niobium and nitrogen co-doped monoclinic ZrO2 (P21/c) with cation-site and anion-site dopant fractions of 12.5% and 6.25% respectively (fully relaxed Zr28Nb4O60N4 supercell, one special quasi-random structure) was studied in r²SCAN+rVV10, where its lattice parameter β of the monoclinic cell equals 99.3 ° and its cell volume divided by the number of cation sites equals 34.73 Å^3. Within HISS, oxygen vacancy near the a-HfO2/a-In3GaZn2O8 interface (6.3 Å into the amorphous In3GaZn2O8 from interface 2, total charge 0, reaction: the O vacancy + H2 → 2 H on its cations) (remark: one path at one site in one model; may include a change elsewhere in the stack; not checked against measurements) is found to have a barrier for the forward reaction of 0.75 eV, a reverse barrier of 1.29 eV and a reaction energy of -0.54 eV. Within RPBE ΔSCF on r²SCAN+rVV10 geometries, a Nb atom (bonded to 5 O) of gaseous pentaethoxoniobium (Nb(OEt)5) (molecule in vacuo) (remark: its lab check passed, but lacked some of these elements; its calibration, in a metal, may not carry over; less sure for a transition metal in a compound) is found to have a Nb 3d5/2 binding energy (referenced to the vacuum level, calibrated to one measured line) of 211.63 eV. Within r²SCAN+rVV10, the (010) face of orthorhombic NiSi (Pnma, b shortest), initially bare, with hydrogen adsorbed at an areal density of 21.3 atoms nm⁻² (cell area 1.13 nm²) (remark: a rebuilt layer, which a real surface needn't reach; from a provisional projection; the starting surface has a lower form) is found to have an ICOHP before modification, averaged over the intact back bonds to the Ni and Si neighbors of surface Si that goes on to bind 1 added H of -2.10 eV and an average ICOHP of intact back bonds to Ni and Si after modification, for surface Si bonded to 1 added H of -2.09 eV. Within RPBE//rev-vdW-DF2, the surface dissociation step CH3CO* + * → CH3C* + O* on Al/Co-terminated CoAl(110) is found to have a forward activation barrier from the adsorbed reactant of 0.53 eV. Within r²SCAN+rVV10 on rev-vdW-DF2 geometries, Na adatom on a free-standing 1H-TaS2 monolayer containing a single top-layer S vacancy (remark: not checked against measurements; noisy, as this method makes the sheet falsely magnetic) is found to have a penetration barrier from above, relative to the landing site of 4.71 eV and an E_b(bottom→top) through the sheet, referenced to the landing site of 4.88 eV. H2S/Ru(10-10), clean surface (coverage 1.09 per nm², reacted: split into S (on Ru) and 2 × H (on Ru), 2 S-H bonds opened) was studied in vdW-DF2 (remark: the same calculation in r2SCAN+rVV10 missed its lab check; other products may be lower), where its adsorption energy with surface reaction, referenced to the gas-phase molecule (exothermic negative) equals -2.76 eV. Within r²SCAN+rVV10, CO adsorbed on α-cristobalite SiO2(101) with 2.4 –OSi(CH3)3 and 2.4 –OH per nm² (molecular adsorbate, areal density 0.61 nm⁻²) (remark: one of several forms of this termination) is found to have a distortion energy of the surface on adsorption of 0.04 eV, an adsorbate preparation energy of 0.00 eV, an interaction energy of adsorbate and substrate frozen in their adsorbed geometries of -0.32 eV, a nonlocal correlation contribution to the adsorption energy (dispersion) of -0.14 eV, a zero-point vibrational energy difference upon adsorption of 0.04 eV and a top harmonic vibrational wavenumber of the adsorbate of 2202 cm⁻¹. An O atom (bonded to 2 In and 3 Zn; 3.18 Å from the defect) at an O vacancy holding one H (charge -1; as H on metal; the missing O was bonded to 2 In and 1 Zn; nearest metals In at 1.6 Å, In at 1.8 Å, Zn at 2.3 Å, In at 3.2 Å and In at 3.3 Å) in a-In-Zn-O (cation ratio In:Zn = 1:1) was studied in HSE06 on r²SCAN geometries (remark: such values missed their lab check; a learned potential made the glass; the structure isn't a minimum in HSE06; it may ionize in a larger cell; metals trap two of the electrons, and in HSE06 such forms are almost never as stable as charge +1), where its ¹⁷O QCC (C_Q) equals -1.98 MHz. Within detailed balance with unit sticking on RPBE//rev-vdW-DF2, adsorbed cyclopentadiene (C5H6) on Mo(110) (remark: the same calculation in rev-vdW-DF2 missed its lab check on binding energies) is found to have a log10 of the thermal desorption rate constant k_des in s⁻¹ at 200 °C of 6.1, a log10 of the thermal desorption rate constant k_des in s⁻¹ at 300 °C of 8.1 and a log10 of the thermal desorption rate constant k_des in s⁻¹ at 400 °C of 9.6. Interstitial Au in diamond cubic Si [Fd-3m] (net spin 1 μB at charge 0 and 0 μB at charge -1, in a metastable form at charge 0) was studied in DD-r²SCAN (remark: one charge is never the lowest (negative U); one vibration describes it poorly; such values missed their lab check), where its Huang–Rhys factor S for relaxation in charge state 0 from the geometry of charge state -1 equals 43, its effective phonon energy ħΩ in charge state 0, along the 0/-1 configuration coordinate equals 10 meV and its effective phonon energy ħΩ in charge state -1, along the 0/-1 configuration coordinate equals 12 meV. Within HSE06 on r²SCAN geometries, an In atom (bonded to 6 O; 3.76 Å from the defect) at an O vacancy (charge +2; the missing O was bonded to 1 In, 1 Ga and 1 Zn; nearest metals Ga at 2.1 Å, Zn at 2.1 Å, In at 2.3 Å, In at 3.7 Å and In at 3.8 Å) in amorphous phase of In-Ga-Zn-O with 2:1:1 cation stoichiometry (remark: such values missed their lab check, which had only other elements; a learned potential made the glass; the sign means little, as η is near 1) is found to have an indium-115 quadrupolar coupling C_Q of 92 MHz. Within detailed balance with unit sticking on rev-vdW-DF2, atomic Cl adsorbed on Co(0001) (remark: this method missed its lab check on binding energies) is found to have a log10 of the thermal desorption rate constant k_des in s⁻¹ at 200 °C of -25.5, a log10 of the thermal desorption rate constant k_des in s⁻¹ at 300 °C of -18.5 and a log10 of the thermal desorption rate constant k_des in s⁻¹ at 400 °C of -13.7. Within PBEsol + Boltzmann transport with a constant mean free path, I [Immm] (r2SCAN structure, axes a < b < c) (remark: the same calculation in r2SCAN missed its lab check; without dispersion, so weakly bound layers or chains may lie too far apart; the lattice has imaginary phonons at 295 K in one or more functionals; a component's sign depends on the scattering that is assumed; so anisotropic that a polycrystal's value can lie far from the mean; numerically unsure, as it hardly conducts in one direction) is found to have a 295 K ordinary Hall coeff. (low field, B along a, − for electrons, + for holes) of 14.1 ×10⁻¹⁰ m³/C, a normal Hall coefficient at 295 K (low field along b, negative for n-type conduction) of 5.83 ×10⁻¹⁰ m³/C, a R_H (ordinary, B → 0, B ∥ c, T = 295 K, negative if electron-like) of 2.36 ×10⁻¹⁰ m³/C and an orientationally averaged weak-field ordinary Hall coefficient at 295 K of 7.44 ×10⁻¹⁰ m³/C. the reaction SiBr2N(CH3)2* → N(CH3)2* + SiBr2* on Si-terminated tetragonal MoSi2(112) was studied in rev-vdW-DF2, where its N-Si bond length in the transition state (breaking bond) equals 2.70 Å, its imaginary frequency of the transition state (magnitude, rigid slab) equals 40 cm⁻¹, its net adsorbate charge at the transition state from Bader analysis equals -0.70 e and its ZPVE correction to the forward barrier height equals -0.05 eV. the gas-phase dissociation ZrCl3(OtBu)⁻ → ZrCl3⁻ + OtBu was studied in ωB97M-V//ωB97X-D3(BJ) (remark: not checked against measurements; a ground state's spin is unsure), where its E_diss at 0 K equals 4.73 eV. gaseous BMe2(OMe) (name: methoxydimethylborane) was studied in ωB97X-D3(BJ), where its ZPE equals 3.290 eV. Within BEEF-vdW on rev-vdW-DF2 geometries, an ordered monolayer of the alcohol C10H5F17O (R-OH → RO* + H*, R = 1H,1H,2H,2H-perfluorodecyl, H* on a surface anion) on bare monoclinic WO3(001) (3.69 molecules per nm², 2 per cell) (remark: this kind of calculation missed its lab check; such changes were mostly too negative; protons moved, so the layer isn't quite the equation's product) is found to have a work function change upon coating (vacuum level shift, no band bending) of -0.36 eV. the saddle point for the gas-phase Rh(CH2CHCH2)3 + SiHCl3 → Rh(CH2CHCH2)2(SiCl3) + CH3CHCH2 silylation reaction (along the singlet reaction coordinate) was studied in ωB97X-D3(BJ), where its bond-forming H···C distance equals 1.72 Å and its MBO of the forming H–C bond equals 0.23. P_Ga in zinc-blende GaAs [F-43m, No. 216] (charge +1, spin 1/2, about C3v symmetry, nucleus: As with 4 Ga at 2.45 to 2.46 Å, 3.99 Å from the atom with the most spin, mean of 6 alike) was studied in HSE, where its quadrupole coupling constant e²qQ/h of ⁷⁵As equals 9.59 MHz, its asymmetry of the EFG tensor equals 0.79, its spin-up minus spin-down electron count in the atom's Voronoi cell equals 0.012 electrons, its PAW-sphere s spin population of the atom equals 0.002 electrons and its site-projected net spin of p character (PAW sphere) equals 0.004 electrons. Within HSE, a vacant O site near the interface of (001)-oriented monoclinic HfO2 on amorphous SiO2 (d = 5.9 Å from interface 1 into the monoclinic HfO2 layer, site with 3 Hf nearest neighbours) (remark: one site in one model; this method missed its lab check) is found to have a vertical charge-transition level from +2 to +1, measured from the m-HfO2 valence-band maximum of 4.79 eV, a lattice relaxation energy following the vertical +2 → +1 transition of 1.22 eV, a vertical charge-transition level from +1 to +2, measured from the m-HfO2 valence-band maximum of 2.28 eV, a lattice relaxation energy following the vertical +1 → +2 transition of 1.29 eV and a mass-weighted displacement ΔQ between charge states +2 and +1 of 3.9 amu^½ Å. Within r²SCAN+rVV10, cubic rocksalt (B1) GaN with 50% scandium substitution on the cation sublattice (fully relaxed Ga24Sc24N48 supercell, one special quasi-random structure) (remark: this method missed its lab check) is found to have an energy relative to the wurtzite phase of 135.0 meV per formula unit. Within RPBE, S at the Σ5 (210)[001] symmetric tilt grain boundary in fcc Cu (one solute atom per 0.86 nm²) (remark: only its sign in r2SCAN was checked against measurements) is found to have a Rice-Wang change in work of separation per solute atom, solute left in its as-cleaved position (negative if embrittling) of -1.25 eV. the aluminum adatom on the aluminum-terminated (112) face of D0_22-type Al3Hf (lowest-energy displacement pattern found for the top atoms in the termination's own unit cell) was studied in r²SCAN + transition-state theory with r²SCAN vibrations (remark: this method missed its lab check on pure metals' adatoms; uses lower magnetic states in which it wasn't relaxed), where its base-10 logarithm of the defect diffusion coefficient (cm²/s) parallel to [11-1] at 300 °C equals -9.6, its log10 of the surface mass-transport diffusivity δD (cm³/s) at 100 °C along [11-1], stoichiometric crystal equals -28.9, its log10 of the surface mass-transport diffusivity δD (cm³/s) at 300 °C along [11-1], stoichiometric crystal equals -21.9 and its log10 of the surface mass-transport diffusivity δD (cm³/s) at 400 °C along [11-1], stoichiometric crystal equals -19.9. an isolated Ba⁰–Ba⁰ atom pair (most stable electronic state found within the spin-unrestricted approach) was studied in scalar-relativistic r²SCAN, where its 2M_S at R = 1 Å equals 2, its 2M_S at R = 1.1 Å equals 2, its 2M_S at R = 1.2 Å equals 2, its 2M_S at R = 1.3 Å equals 4, its 2M_S at R = 1.4 Å equals 6 and its 2M_S at R = 1.5 Å equals 6. Mo(CO)6 adsorbed on a full inhibitor layer of thiophene (bound by thiophene → C4H4S*; 2.7 per nm²), less one molecule per cell, on W(110) (clean surface) (supercell area of 1.48 nm²) was studied in r²SCAN+rVV10, where its minimum interatomic distance between O of the adsorbed molecule and W of the substrate surface equals 3.12 Å, its elevation of the precursor's Mo above the highest non-hydrogen atom of the undisturbed layer equals 3.0 Å and its total Bader charge of the adsorbed molecule equals -0.09 e. A Ga atom (with a share of the trapped electrons; neighbours O at 1.87, 1.94, 1.97 and 2.32 Å; nearest metal In at 2.78 Å; 1.45 Å from the defect) at an O vacancy (charge 0; the missing O was bonded to 2 In and 1 Ga; nearest metals Ga at 1.4 Å, In at 1.8 Å, In at 2.3 Å, Zn at 2.7 Å and Zn at 3.4 Å) in amorphous phase of In-Ga-Zn-O with 4:2:3 cation stoichiometry was studied in LAK on r²SCAN geometries (remark: such values missed their lab check; a learned potential made the glass; the sign means little, as η is near 1), where its ⁷¹Ga quadrupole coupling C_Q (eQV_zz/h) equals -12.2 MHz and its asymmetry η_Q of the quadrupole coupling tensor equals 0.90. Within transition-state theory on r²SCAN+rVV10, the reaction O-H* + benzaldehyde → O-(benzaldehyde·H)* on amorphous HfO2 with 6.7 OH per 100 Å² of surface (cell footprint 1.19 nm², gas pressure set to 10 Pa) (remark: this method missed its lab check on sticking probabilities; one patch of a glass that a learned potential made; the product can fall back, so it assumes a further step that takes 1 s; with estimated vibrations) is found to have a log₁₀ of the net reaction rate per surface site (s⁻¹) at 150 °C, side reactions ignored of -7.7, a log₁₀ of the net reaction rate per surface site (s⁻¹) at 250 °C, side reactions ignored of -7.7, a log₁₀ of the net reaction rate per surface site (s⁻¹) at 350 °C, side reactions ignored of -8.8 and a log₁₀ of the net reaction rate per surface site (s⁻¹) at 450 °C, side reactions ignored of -9.6. interstitial O in amorphous In-Ga-Zn oxide (In:Ga:Zn = 5:1:6) (charge -2, as an oxide ion, with O bonded to Zn at 2.00 Å, Zn at 2.02 Å, In at 2.08 Å) was studied in r²SCAN (remark: a learned potential made the glass), where its wavenumber of the highest harmonic normal mode of the defect in a frozen host equals 507 cm⁻¹ and its Bader charge on that O atom equals -1.27 e. Within rev-vdW-DF2, the band of the C-H stretch of CH2 bonded to C and N (the 2nd highest in wavenumber of 3 such; 3 modes per cell) at the reacting site after the step Hf(NEtMe)4 → Hf(NEtMe)3* + NEtMe* on bare beta-Si3N4 (0001) (simulation cell of 1.5 nm²) (remark: not checked against measurements; the product may have lower forms) is found to have an IR intensity per cell from the dynamic dipole normal to the surface of 23 km/mol. Within r²SCAN, the bcc W(110) / about 10 Å of melt-quenched Ta3SiN2 / bcc W(110) junction (the lowest in energy of 3 small samples, listed from the bottom up, close-packed rows parallel) (remark: this method missed its lab check; a learned potential made the glass) is found to have a minimum rigid work of separation over all cuts of 4.98 J m-2, a relaxed W_sep at the weakest rigid cut of 3.71 J m-2, an unrelaxed work of separation of the lower W/Ta3SiN2 interface of 6.07 J m-2 and an unrelaxed separation work between the Ta3SiN2 and the overlying W of 5.80 J m-2. Within transition-state theory on rev-vdW-DF2//r²SCAN+rVV10, tricarbonyl(cycloheptatriene)molybdenum adsorbed on a full inhibitor layer of ethanol (bound by EtOH + OH* → C2H5O* + H2O; 5.4 per nm²) on amorphous Al2O3 with 7.2 OH per 100 Å² of surface (supercell area of 1.11 nm²) (remark: not checked against measurements; one patch of a glass that a learned potential made; the slab has a lower form; with estimated vibrations) is found to have a 150 °C rate constant for desorption as the intact molecule, as log10(k/s⁻¹) of 12.6.